DFT results

We ran r²SCAN on Pt3Rh [P-6m2] (remark: doubtful) and found that its basal-plane resistivity due to electron-phonon scattering at 300 K is 19.90 uOhm cm. We ran PBEsol on Y2AuCuGe2 [P3m1] (remark: doubtful) and found that its basal-plane resistivity due to electron-phonon scattering at 300 K is 44.46 uOhm cm, its phonon-limited resistivity along the c axis at 300 K is 137.6 uOhm cm, its dimensionless electron–phonon coupling λ_el-ph is 0.135 and its electron mean free path λ (300 K) is 22.36 nm. We ran r²SCAN on Ti4CdAg [P4/mmm] and found that its basal-plane resistivity due to electron-phonon scattering at 300 K is 55.72 uOhm cm, its phonon-limited resistivity along the c axis at 300 K is 33.65 uOhm cm, its dimensionless electron–phonon coupling λ_el-ph is 0.364 and its electron mean free path λ (300 K) is 5.357 nm. When AgAl [P4_2/mmc] is calculated with r²SCAN, the basal-plane resistivity due to electron-phonon scattering at 300 K is 11.35 uOhm cm, the phonon-limited resistivity along the c axis at 300 K is 8.408 uOhm cm, the dimensionless electron–phonon coupling λ_el-ph is 0.460 and the electron mean free path λ (300 K) is 11.26 nm. When Ti3Ga [I4/mmm] is calculated with PBEsol, the basal-plane resistivity due to electron-phonon scattering at 300 K is 31.48 uOhm cm, the phonon-limited resistivity along the c axis at 300 K is 105.5 uOhm cm, the dimensionless electron–phonon coupling λ_el-ph is 0.489 and the electron mean free path λ (300 K) is 3.148 nm. When Ti2InN [R-3m] is calculated with PBEsol, the basal-plane resistivity due to electron-phonon scattering at 300 K is 50.23 uOhm cm, the phonon-limited resistivity along the c axis at 300 K is 46.56 uOhm cm, the dimensionless electron–phonon coupling λ_el-ph is 1.340 and the electron mean free path λ (300 K) is 4.793 nm. We ran r²SCAN on LaAgZnAl2 [I-4m2] and found that its basal-plane resistivity due to electron-phonon scattering at 300 K is 16.14 uOhm cm, its phonon-limited resistivity along the c axis at 300 K is 13.74 uOhm cm, its dimensionless electron–phonon coupling λ_el-ph is 0.360 and its electron mean free path λ (300 K) is 9.672 nm. When CaPtSiN [P4/nmm] is calculated with r²SCAN, the basal-plane resistivity due to electron-phonon scattering at 300 K is 29.12 uOhm cm, the phonon-limited resistivity along the c axis at 300 K is 53.97 uOhm cm, the dimensionless electron–phonon coupling λ_el-ph is 0.395 and the electron mean free path λ (300 K) is 8.592 nm. When Pd3S2 [R32] is calculated with PBEsol, the basal-plane resistivity due to electron-phonon scattering at 300 K is 29.02 uOhm cm, the phonon-limited resistivity along the c axis at 300 K is 27.00 uOhm cm, the dimensionless electron–phonon coupling λ_el-ph is 0.248 and the electron mean free path λ (300 K) is 8.523 nm. We ran r²SCAN on TaMoRu3Pt3 [P-6m2] and found that its basal-plane resistivity due to electron-phonon scattering at 300 K is 26.33 uOhm cm, its phonon-limited resistivity along the c axis at 300 K is 17.67 uOhm cm, its dimensionless electron–phonon coupling λ_el-ph is 0.390 and its electron mean free path λ (300 K) is 7.517 nm. When ScNiSi [P-62m] (on the lattice of ScNiAl) is calculated with r²SCAN, the basal-plane resistivity due to electron-phonon scattering at 300 K is 46.27 uOhm cm, the phonon-limited resistivity along the c axis at 300 K is 19.07 uOhm cm, the dimensionless electron–phonon coupling λ_el-ph is 0.238 and the electron mean free path λ (300 K) is 8.143 nm. When ordered W0.75Mo0.25 [P4/nmm] (same cell size and shape as Ta3Mo) is calculated with r²SCAN, the basal-plane resistivity due to electron-phonon scattering at 300 K is 8.358 uOhm cm, the phonon-limited resistivity along the c axis at 300 K is 9.704 uOhm cm, the dimensionless electron–phonon coupling λ_el-ph is 0.325 and the electron mean free path λ (300 K) is 12.85 nm. We ran PBEsol on Ti4RuCu [P4/mmm] (on the lattice of Ti4RuAg) and found that its basal-plane resistivity due to electron-phonon scattering at 300 K is 16.72 uOhm cm, its phonon-limited resistivity along the c axis at 300 K is 45.27 uOhm cm, its dimensionless electron–phonon coupling λ_el-ph is 0.233 and its electron mean free path λ (300 K) is 8.281 nm. When Sc4Cu3 [R-3m] is calculated with r²SCAN, the basal-plane resistivity due to electron-phonon scattering at 300 K is 53.14 uOhm cm, the phonon-limited resistivity along the c axis at 300 K is 59.38 uOhm cm, the dimensionless electron–phonon coupling λ_el-ph is 0.563 and the electron mean free path λ (300 K) is 2.773 nm. When LaTiPt2Al [I-4m2] is calculated with r²SCAN, the basal-plane resistivity due to electron-phonon scattering at 300 K is 57.54 uOhm cm, the phonon-limited resistivity along the c axis at 300 K is 258.3 uOhm cm, the dimensionless electron–phonon coupling λ_el-ph is 0.586 and the electron mean free path λ (300 K) is 2.369 nm. We ran r²SCAN on NiCu2Zn3 [P4/mmm] and found that its basal-plane resistivity due to electron-phonon scattering at 300 K is 5.818 uOhm cm, its phonon-limited resistivity along the c axis at 300 K is 4.291 uOhm cm, its dimensionless electron–phonon coupling λ_el-ph is 0.226 and its electron mean free path λ (300 K) is 18.13 nm. We ran PBEsol on In [I4/mmm] (+2% uniaxial strain along [001], other dimensions held) and found that its basal-plane resistivity due to electron-phonon scattering at 300 K is 8.216 uOhm cm, its phonon-limited resistivity along the c axis at 300 K is 8.151 uOhm cm, its dimensionless electron–phonon coupling λ_el-ph is 0.892 and its electron mean free path λ (300 K) is 9.486 nm. In the lab, unstrained In (I4/mmm) shows a resistivity of 8.33 μΩ cm (in the basal plane, 298 K) and an electron–phonon coupling constant of 0.81 (empirical value). In the lab, unstrained In (tetragonal, I4/mmm) shows a resistivity of 8 μΩ cm (single crystal, along c, 298 K). We ran PBEsol on Hf4CN3 [P-3m1] (on the lattice of Nb4CN3) and found that its basal-plane resistivity due to electron-phonon scattering at 300 K is 20.18 uOhm cm, its phonon-limited resistivity along the c axis at 300 K is 8.922 uOhm cm, its dimensionless electron–phonon coupling λ_el-ph is 0.388 and its electron mean free path λ (300 K) is 9.136 nm. We ran r²SCAN on TaAgZn2 [P4mm] and found that its basal-plane resistivity due to electron-phonon scattering at 300 K is 9.235 uOhm cm, its phonon-limited resistivity along the c axis at 300 K is 15.42 uOhm cm, its dimensionless electron–phonon coupling λ_el-ph is 0.248 and its electron mean free path λ (300 K) is 13.37 nm. When SrAuSn3 [I4mm] is calculated with r²SCAN, the basal-plane resistivity due to electron-phonon scattering at 300 K is 23.94 uOhm cm, the phonon-limited resistivity along the c axis at 300 K is 125.8 uOhm cm, the dimensionless electron–phonon coupling λ_el-ph is 0.595 and the electron mean free path λ (300 K) is 7.428 nm. When BaCo2B2 [I4/mmm] is calculated with r²SCAN, the basal-plane resistivity due to electron-phonon scattering at 300 K is 20.21 uOhm cm, the phonon-limited resistivity along the c axis at 300 K is 37.86 uOhm cm, the dimensionless electron–phonon coupling λ_el-ph is 0.229 and the electron mean free path λ (300 K) is 9.999 nm. We ran PBEsol on HfPdAgSi2 [I-4m2] (same cell size and shape as HfPdCuSi2) and found that its basal-plane resistivity due to electron-phonon scattering at 300 K is 19.12 uOhm cm, its phonon-limited resistivity along the c axis at 300 K is 16.23 uOhm cm, its dimensionless electron–phonon coupling λ_el-ph is 0.371 and its electron mean free path λ (300 K) is 8.430 nm. When titanium(III) nitride [P6_3/mmc] (initial space group P63/mmc) is calculated with r²SCAN, the basal-plane resistivity due to electron-phonon scattering at 300 K is 24.49 uOhm cm, the phonon-limited resistivity along the c axis at 300 K is 12.70 uOhm cm, the dimensionless electron–phonon coupling λ_el-ph is 0.725 and the electron mean free path λ (300 K) is 5.119 nm. Experiment gives TiN (face-centred cubic, Fm-3m) a resistivity of 25 μΩ cm (298 K). Experiment gives TiN (rock-salt, Fm-3m) a resistivity of 25 μΩ cm. When Ta2Mo4C3N3 [P3m1] is calculated with r²SCAN, the basal-plane resistivity due to electron-phonon scattering at 300 K is 19.70 uOhm cm, the phonon-limited resistivity along the c axis at 300 K is 672.5 uOhm cm, the dimensionless electron–phonon coupling λ_el-ph is 0.487 and the electron mean free path λ (300 K) is 6.680 nm.